Simulation summary

compound; symmetry; method; remark; enthalpy of mixing ΔH_mix from the R-3m end members AgInO2 and AgBiO2 [meV atom⁻¹]
monoclinic Ag3InBi2O6; C2/m; DFT-PBEsol; doubtful: the cell and its end members may not have kept one structure; -8.939